Q: What does rev-vdW-DF2//r2SCAN+rVV10 give for the reaction Ga* + 3 F* + iPrOH(g) → Ga vacancy + GaF2(OiPr)(g) + HF(g) at a top Ga atom (originally bonded to 3 F and 2 O) on β-Ga2O3(010) slab with a fluorinated surface holding 11.6 F per nm² (surface unit cell of 1.37 nm²) (remark: r2SCAN+rVV10 missed its lab check on which materials etch; the surface is metastable, as it has a lower form)?
A: The ΔE_rxn per atom removed (overall reaction) is 4.08 eV.

Task: estimate the HSE06-D3(BJ)//r2SCAN+rVV10 result for the etch reaction ZnO(s) + 2 HCl(g) + THF(g) → ZnCl2(THF)(g) + H2O(g) of ZnO(s) in P63mc (remark: only r2SCAN+rVV10 has a lab check's verdict).
Answer: ΔE_rxn per atom removed (overall reaction) -0.80 eV

Task: estimate the ωB97M-V//r2SCAN+rVV10 result for the reaction Hf* + 4 F* + 3 Hhfac(g) → Hf vacancy + HfF(hfac)3(g) + 3 HF(g) at a top Hf atom (originally bonded to 5 F and 1 O) on amorphous HfO2 with 6.7 F per nm² (1.19 nm² cell) (remark: r2SCAN+rVV10 missed its lab check on which materials etch; one patch of a glass that a learned potential made; the surface is metastable, as it has a lower form).
Answer: ΔE_rxn per atom removed (overall reaction) 3.73 eV

Task: estimate the ωB97M-V//r2SCAN+rVV10 result for the reaction Al* + 3 F* + 2 H(Me2amd)(g) → AlF(Me2amd)2(g) + 2 HF(g) (Me2amd = N,N'-dimethylacetamidinate) at the added Al atom (originally bonded to 5 F) on α-AlF3(01-12) with a single AlF3 ad-unit (surface unit cell of 1.92 nm²) (remark: r2SCAN+rVV10 missed its lab check on which materials etch).
Answer: ΔE_rxn per atom removed (overall reaction) 3.53 eV

Q: What does RPBE//r2SCAN+rVV10 give for the etch reaction ZrF4(s) + 3 HBr(g) → ZrFBr3(g) + 3 HF(g) of bulk ZrF4 in C2/c (remark: only r2SCAN+rVV10 has a lab check's verdict)?
A: The ΔE_rxn per atom removed (overall reaction) is 1.08 eV.

Task: estimate the r2SCAN+rVV10 result for the etch reaction LaF3(s) + Hdmae(g) → LaF2(dmae)(g) + HF(g) (dmae = 2-dimethylaminoethoxide) of bulk LaF3 in P-3c1.
Answer: ΔE_rxn per atom removed (overall reaction) 4.57 eV

Q: What does r2SCAN+rVV10 give for the reaction Al* + 3 F* + 3 HI(g) → Al vacancy + AlI3(g) + 3 HF(g) at a top Al atom (originally bonded to 2 O and 2 F) on amorphous Al2O3 with 7.2 F per nm² (1.11 nm² cell) (remark: this method missed its lab check on which materials etch; one patch of a glass that a learned potential made; the surface is metastable, as it has a lower form)?
A: The ΔE_rxn per atom removed (overall reaction) is 4.28 eV.

Q: What does HSE06-D3(BJ)//r2SCAN+rVV10 give for the reaction Hf* + 4 F* + 4 CH3OH(g) → Hf vacancy + Hf(OCH3)4(g) + 4 HF(g) at a top Hf atom (originally bonded to already come out onto the surface, 6.3 Å from its site, and has 6 F) on F-covered monoclinic HfO2(-111), 18.3 F atoms/nm² (for a reconstructed variant of the surface, lateral cell area 1.31 nm²) (remark: r2SCAN+rVV10 missed its lab check on which materials etch; the surface has many rebuilt forms, and lower ones may exist; the surface is metastable, as it has a lower form)?
A: The ΔE_rxn per atom removed (overall reaction) is 4.34 eV.